PBEsol predicts that a (101̄0) slab of Mg₂K₂Si₂O₇ [P3̄1m] (13.2 Å thick film) has an E_vac − E_CBM of 0.81 eV.
HSE06 gives a sheet of lead(II) oxide [Pnma] (2L) an E_vac − E_CBM of 2.24 eV.
HSE06 predicts that a (100) slab of TcSrO₃ [C2/m] (12.2 Å thick film) has an E_vac − E_CBM of 2.49 eV.
PBEsol gives a (111) slab of cesium hexabromouranate(IV) [Fm3̄m] (6.4 Å thick film) an E_vac − E_CBM of 3.95 eV.